a-SiO2 with OH coverage of 4.1 nm⁻², Si atom (in a molecule with no bond to the surface; bonded to 2 H and 2 N) of intact adsorbed SiH2(NHtBu)2, adsorption density 0.69 nm⁻² by r2SCAN ΔSCF on r2SCAN+rVV10 geometries (remark: not checked against measurements; one small patch, and a learned potential made the glass; the surface is metastable, as it has a lower form) → core-level Si 2p3/2 binding-energy shift (relative to Si bonded to 2 H and 2 N in gaseous SiH2(NHtBu)2) 0.15 eV, initial-state part of the Si 2p3/2 shift (relative to Si bonded to 2 H and 2 N in gaseous SiH2(NHtBu)2) 0.90 eV, final-state (screening) part of the Si 2p3/2 shift (relative to Si bonded to 2 H and 2 N in gaseous SiH2(NHtBu)2) -0.75 eV